{"formula": "FeCo2Ga", "sg": "Fm-3m", "case": "Rh-for-Fe substitution, 1-in-8 replacement", "xc": "PBEsol", "a-axis length [angstrom]": 5.652, "mean distance between the dopant and its 8 nearest neighbours [angstrom]": 2.496, "relative change in volume per atom [%]": 0.820}
{"formula": "Hg2Zn4S3Se3", "sg": "P1", "case": "Mg substituting for Zn (site 2 of 4), 1 in 8", "xc": "HSE06", "remark": "doubtful: it includes the strain energy of another functional's geometry", "substitution energy [eV]": -1.19}
{"formula": "AgCdGaTe3", "sg": "Cc", "xc": "HSE06", "a-axis length [angstrom]": 7.861, "unit-cell parameter b [angstrom]": 13.47, "unit cell dimension c [angstrom]": 7.862, "density ρ [g/cm³]": 5.749, "average nearest-neighbor distance [angstrom]": 2.679, "β angle of the conventional unit cell [degrees]": 110.9}
{"formula": "Ta3MoSi2", "sg": "Fmm2", "xc": "HSE12s+SOC", "electronic density of states near the Fermi level (within about 0.2 eV) [states/eV per atom]": 0.568}
{"formula": "RhAl3S6", "sg": "R-3", "case": "(11-20) surface, 6.0 Å film", "xc": "HSE06", "theoretical band gap Eg [eV]": 1.36}
{"formula": "tetragonal antiperovskite Li2HOCl", "case": "freestanding sheet, 5-layer slab", "xc": "rVV10", "theoretical band gap Eg [eV]": 0.00}
{"formula": "Cd2SSe", "sg": "P3m1", "case": "(11-20) surface, 6.3 Å film", "xc": "r²SCAN", "average nearest-neighbor distance [angstrom]": 2.525, "distance between the top and bottom atomic planes of the slab [angstrom]": 4.689, "minimum interatomic distance [angstrom]": 2.462}
{"formula": "(110)-oriented TiTaWRu surface", "sg": "P4mm", "case": "17.7 Å thick film", "xc": "LDA", "remark": "doubtful: it includes the strain energy of another functional's geometry", "surface energy γ [J m⁻²]": 3.12}
{"formula": "L21 ScCu2Ga", "case": "W-for-Sc substitution, 1-in-8 replacement", "xc": "r²SCAN+D3(BJ)", "electronic density of states near the Fermi level (within about 0.4 eV) [states/eV per atom]": 0.288}
{"formula": "In3Ga2Al2Sb7", "sg": "Cm", "case": "neutral vacant In site (site 2 of 3), supercell of 42 atoms", "xc": "r²SCAN", "average outward breathing displacement of the defect's nearest neighbours [angstrom]": -0.398, "largest displacement of a host atom [angstrom]": 0.473}
{"formula": "(100)-oriented MoCr4 surface", "sg": "I4/m", "case": "16.1 Å thick film", "xc": "r²SCAN", "vacuum work function [eV]": 4.37}
{"formula": "In9Sn2Bi", "sg": "P4/mmm", "case": "neutral Sn antisite on the In site (site 2 of 4), 24-atom cell, chemical potentials of the pure elements", "xc": "PBEsol", "defect formation energy [eV]": -0.05}